DFT results

According to r2SCAN+rVV10, Rb2ZnF4 (space group Pbam) has a crystallographic density Dx of 4.38 g cm⁻³, an energy relative to competing phases of 97 meV atom⁻¹ and a cohesive energy of 3.79 eV/atom. At the DFT-PBE level, LiDy3Rh3 (space group R-3) shows a formation energy per atom of -0.68 eV/atom.